DFT results

DFT-PBEsol run on ordered Sn0.5Ge0.5 in I-4m2, at 4 GPa finished: volume = 21.4 Å³/atom
DFT-PBEsol run on ordered Ta0.75Nb0.25Si in Pmmm finished: volume = 16.7 Å³/atom